DFT results

formula & space group & system & functional & remark & E_surf [J m⁻²] \\
\hline
C-type aluminium metaphosphate & - & (010) facet & r²SCAN & perhaps lowered by a distortion & 1.7 \\
hexagonal intermetallic SmPdIn & P-62m & (20-21) facet & r²SCAN & - & 1.1 \\